{"formula": "tetragonal In₃MgSr (101)", "sg": "I4̄m2, no. 119", "case": "top layer Mg, then In", "xc": "r2SCAN", "WF [eV]": 3.98}
{"formula": "monoclinic Ta₅TiC₄ (001)", "sg": "C2/m, no. 12", "case": "top layer a half layer of Ta, then Ta and C", "xc": "r2SCAN", "WF [eV]": 3.47}
{"formula": "G-phase Al₁₆Co₇Ti₆ (110)", "case": "top layer 2 Al, then 2 Ti", "xc": "r2SCAN", "WF [eV]": 4.28}
{"formula": "tetragonal InCu₂Ho₂ (110)", "sg": "P4/mbm, no. 127", "case": "top layer a half layer of Ho, then Cu", "xc": "r2SCAN", "WF [eV]": 3.68}
{"formula": "hexagonal Ni₂Si (112̄0)", "sg": "P6̄2m, no. 189", "case": "top layer Ni, then 2 Ni", "xc": "r2SCAN", "WF [eV]": 4.80, "expt.": "Ni2Si (Pnma): work function = 4.9 eV"}
{"formula": "hexagonal Zn₅Ca (101̄0)", "sg": "P6/mmm, no. 191", "case": "top layer a half layer of CaZn, then Zn", "xc": "r2SCAN", "WF [eV]": 3.01}
{"formula": "orthorhombic CuCa₂ (100)", "sg": "Pnma, no. 62", "case": "top layer a half layer of Ca, then a half layer of Ca and Cu", "xc": "r2SCAN+rVV10", "WF [eV]": 2.71}
{"formula": "tetragonal LaB₂C₂ (001)", "sg": "P4/mbm, no. 127", "case": "top layer B₂C₂, then La", "xc": "r2SCAN", "WF [eV]": 5.79}
{"formula": "orthorhombic W₃Ta₄Ti (001)", "sg": "Pmmm, no. 47", "case": "top layer TiTa, then W", "xc": "r2SCAN", "WF [eV]": 4.66}
{"formula": "hexagonal Fe₅Si₃ (0001)", "sg": "P6₃/mcm, no. 193", "case": "top layer a half layer of Fe, then Fe₃Si₃", "xc": "r2SCAN", "WF [eV]": 3.98}
{"formula": "monoclinic SrLaO₄ (100)", "sg": "Cm, no. 8", "case": "top layer O, then O, O and La", "xc": "r2SCAN", "WF [eV]": 5.71}
{"formula": "cubic NbCa₆O₈ (100)", "sg": "Fm3̄m, no. 225", "case": "top layer Ca₂NbO₄, then O", "xc": "r2SCAN", "WF [eV]": 2.36}
{"formula": "cubic perovskite CoSrO₃ (100)", "sg": "Pm3̄m, no. 221", "case": "top layer SrO, then CoO₂", "xc": "r2SCAN", "WF [eV]": 2.97}
{"formula": "orthorhombic Ti₅Si₂P₂ (110)", "sg": "Cmce, no. 64", "case": "top layer Si, then Ti", "xc": "r2SCAN", "WF [eV]": 3.95}
{"formula": "hexagonal PbAgNd (0001)", "sg": "P6₃mc, no. 186", "case": "top layer a half layer of Nd, then Pb", "xc": "r2SCAN", "WF [eV]": 2.66}
{"formula": "Sc5SiTe4", "sg": "I4/m", "case": "(100) surface, ending in half a plane of ScTe over ScSi", "xc": "r2SCAN", "WF [eV]": 3.55}
{"formula": "CoNi7Si8", "sg": "P-1", "case": "(01-1) surface, ending in Ni over Si, Si and Ni", "xc": "r2SCAN", "WF [eV]": 4.76}
{"formula": "orthorhombic LaTiO3", "sg": "Pnma", "case": "(100) surface, ending in 2 O over La", "xc": "r2SCAN", "WF [eV]": 2.71}
{"formula": "monoclinic Sn₇Cu₂Ca₆ (201)", "sg": "C2/m, no. 12", "case": "top layer Sn, then Ca", "xc": "r2SCAN", "WF [eV]": 3.43}
{"formula": "cubic Mg₂SrBa (100)", "sg": "Fm3̄m, no. 225", "case": "top layer a half layer of Mg, then BaSr", "xc": "r2SCAN", "WF [eV]": 3.07}
{"formula": "orthorhombic Al₂CuIr (010)", "sg": "Cmme, no. 67", "case": "top layer CuAl, then IrAl", "xc": "r2SCAN", "WF [eV]": 4.56}
{"formula": "orthorhombic Ni₃Dy₂B₆ (221)", "sg": "Cmmm, no. 65", "case": "top layer 2 B, then B", "xc": "r2SCAN", "WF [eV]": 4.07}
{"formula": "hexagonal InNbTaC (101̄1)", "sg": "P6̄m2, no. 187", "case": "top layer Nb, then C", "xc": "r2SCAN", "WF [eV]": 3.57}
{"formula": "cubic Ni₇Fe (110)", "sg": "Fm3̄m, no. 225", "case": "top layer a half layer of Ni, then FeNi₃", "xc": "r2SCAN", "WF [eV]": 4.51}
{"formula": "cubic GaPtBa (111)", "sg": "P2₁3, no. 198", "case": "top layer Ba, then Ga", "xc": "r2SCAN", "WF [eV]": 3.05}
{"formula": "rhombohedral Cr₈Mn₃AgS₁₆ (101̄1)", "sg": "R3m, no. 160", "case": "top layer a half layer of S, then Cr", "xc": "r2SCAN", "WF [eV]": 5.67}
{"formula": "cubic Cu₂LiSi (100)", "sg": "Fm3̄m, no. 225", "case": "top layer a half layer of Cu, then LiSi", "xc": "r2SCAN", "WF [eV]": 4.13}
{"formula": "Mn5Si3-type Zr₅Si₃ (101̄1)", "sg": "P6₃/mcm, no. 193", "case": "top layer a half layer of Zr, then Si", "xc": "r2SCAN", "WF [eV]": 3.34}
{"formula": "hexagonal PdIrMg₄Si₂ (101̄1)", "sg": "P6̄m2, no. 187", "case": "top layer a half layer of Mg, then Mg, MgSi and Ir", "xc": "r2SCAN", "WF [eV]": 3.40}
{"formula": "orthorhombic Zr₅HfN₃ (110)", "sg": "Cmmm, no. 65", "case": "top layer N, then Zr, Zr, N, Zr and Hf", "xc": "r2SCAN", "WF [eV]": 3.50}
{"formula": "cubic In₂La₆CO (111)", "sg": "Fm3̄m, no. 225", "case": "top layer O, then La₃In", "xc": "r2SCAN", "WF [eV]": 3.25}
{"formula": "monoclinic Y₅SbTe₅ (001)", "sg": "C2/m, no. 12", "case": "top layer Te, then YTe", "xc": "r2SCAN+rVV10", "WF [eV]": 4.81}